PtS (F-43m); rSCAN (remark: doubtful: it includes the strain energy of another functional's geometry); energy relative to the P42/mmc structure 541.4 meV/atom